Simulation summary

compound  symmetry  theory  result
Au14MgGe  No. 38  r²SCAN  N(EF) with SOC 0.35 per eV per atom
RbSb3Se5  No. 14  r2SCAN+rVV10  electron effective mass mn* (density of states) 1.1 m_0; effective DOS Nc (T = 300 K) 2.9e+19 per cm³; energy offset of the second conduction band from the first 0.03 eV; hole effective mass 1.2 m_0; mh* (DOS) 1.3 m_0; NV (300 K) 3.7e+19 per cm³